First-principles data

DFT-PBEsol gives BaPtP (P213) a near-Fermi-level density of states (DOS, window half-width ≈ 0.4 eV) of 0.401 states/eV per atom.